DFT results

- vacuum-separated Hf₀.₅Zr₀.₅O₂ (011) slab containing 8 cation planes and constructed from the non-centrosymmetric orthorhombic structure (space group Pca2_1), polar axis: c, ordering: alternate Hf and Zr planes, adsorbates per 37 Å²: 1 NH₂⁻ on positive face, 1 H⁺ on negative face: HSE06 on r²SCAN+rVV10 geometries (remark: this method missed its lab check; sensitive to the arrangement of H; the k-mesh can miss a band edge) ionization energy from the bulk VBM at the positive polar surface 7.90 eV, E_vac − E_VBM(bulk) at the negative polar surface 6.80 eV
- t-HfO₂ (110) slab in vacuum (P42/nmc, 6 cation layers), indices based on a 3.6 × 3.6 × 5.2 Å unit cell, F substituted for 1 O per 26 Å² on each face, 2 F per O removed: r²SCAN+rVV10 (remark: not checked against measurements; it may have no barrier to the lower form; only metastable; the k-mesh can miss a band edge) ionization energy (IE) on the side with the higher vacuum energy 8.28 eV, lower of the two faces' vacuum levels minus the valence band edge energy 8.15 eV, EA (higher-vacuum-level surface) 3.65 eV, electron affinity (EA) on the lower-vacuum-level side 3.52 eV, calculated band gap (counting any surface states) 4.63 eV
- vacuum-separated ZrO₂ (010) slab containing 6 cation planes and constructed from the non-centrosymmetric orthorhombic structure (space group Pca2_1), polar c axis, coverage of 1 HCl per 27 Å² on each face: one-shot HSE06 on r²SCAN+rVV10 orbitals and geometries (remark: this method missed its lab check; sensitive to the arrangement of H; the k-mesh can miss a band edge) depth of the bulk valence band maximum below the average of the two surface vacuum levels 9.02 eV
- free-standing rutile (P42/mnm) TiO₂(101) slab with 6 cation layers, (2×1) cell, peroxide-type oxygen coverage of 2 added O per 50 Å² on each side: r²SCAN+rVV10 (remark: not checked against measurements; the k-mesh can miss a band edge) mean ionization potential (IP) of the top and bottom surfaces 7.21 eV, electron affinity referenced to the mean vacuum level of the two surfaces 5.04 eV, calculated band gap (counting any surface states) 2.17 eV
- freestanding Ga₂O₃ membrane with (-201) faces and 6 cation layers, taken from the β polymorph (C2/m), orientation referred to a 12.2 Å × 3.0 Å × 5.8 Å cell, 2×1 periodic cell, after adsorption of 1 NH₃ per 45 Å² on each face: one-shot HSE06 on r²SCAN+rVV10 orbitals and geometries (remark: not checked against measurements; sensitive to the arrangement of H; the k-mesh can miss a band edge) ionization energy (IE) on the side with the higher vacuum energy 6.15 eV, lower of the two faces' vacuum levels minus the valence band edge energy 6.11 eV, EA (higher-vacuum-level surface) 1.97 eV, electron affinity (EA) on the lower-vacuum-level side 1.92 eV, calculated band gap (counting any surface states) 4.19 eV
- a free-standing (100) film of 4 cation layers cut from rock salt (Fm-3m) ZnO, bare: HSE06 on r²SCAN+rVV10 geometries (remark: not checked against measurements; the k-mesh can miss a band edge) mean ionization potential (IP) of the top and bottom surfaces 5.86 eV, electron affinity referenced to the mean vacuum level of the two surfaces 3.41 eV, calculated band gap (counting any surface states) 2.44 eV
- a free-standing (210) film of 5 cation layers cut from rock salt (Fm-3m) MgO, bare: one-shot HSE06 on r²SCAN+rVV10 orbitals and geometries (remark: not checked against measurements; the k-mesh can miss a band edge) mean ionization potential (IP) of the top and bottom surfaces 6.30 eV, electron affinity referenced to the mean vacuum level of the two surfaces 2.12 eV, calculated band gap (counting any surface states) 4.18 eV
- free-standing wz-AlN(0001) (bulk space group P6_3mc, thickness of 3 cation layers), 2×2 surface unit cell, area 33 Å², 3 F⁻ added to the positively charged face and an equal number of H⁺ to the negatively charged face: one-shot HSE06 on r²SCAN+rVV10 orbitals and geometries (remark: this method missed its lab check; sensitive to the arrangement of H; the k-mesh can miss a band edge) ionization energy from the bulk VBM at the positive polar surface 9.80 eV, E_vac − E_VBM(bulk) at the negative polar surface 5.15 eV
- a free-standing (01-12) film of 8 cation layers cut from α (corundum, R-3c) Al2O3, indexed on a 4.8 × 4.8 × 13.0 Å cell, at -2% biaxial strain, bare: one-shot HSE06 on r²SCAN+rVV10 orbitals and geometries (remark: this method missed its lab check; the k-mesh can miss a band edge) depth of the bulk valence band maximum below the average of the two surface vacuum levels 8.09 eV
- a free-standing (110) film of 6 cation layers cut from rutile (P42/mnm) GeO2, bare: one-shot HSE06 on r²SCAN+rVV10 orbitals and geometries (remark: not checked against measurements; the k-mesh can miss a band edge) mean ionization potential (IP) of the top and bottom surfaces 9.09 eV, electron affinity referenced to the mean vacuum level of the two surfaces 5.75 eV, calculated band gap (counting any surface states) 3.34 eV
- a free-standing (101) film of 6 cation layers cut from tetragonal (P42/nmc) HfO2, indexed on a 3.6 × 3.6 × 5.2 Å cell, bare, doped with 1 Be for Hf and 1 O vacancy per 45 Å² cell, dopants in the outermost cation layer: r²SCAN+rVV10 (remark: not checked against measurements; the doped film is only metastable; the k-mesh can miss a band edge) ionisation energy at the face closer to the dopants 6.54 eV, ionization energy I of the face farther from the dopants 6.46 eV, EA (surface nearest the dopants) 2.49 eV, electron affinity of the far surface 2.41 eV, calculated band gap (counting any surface states) 4.05 eV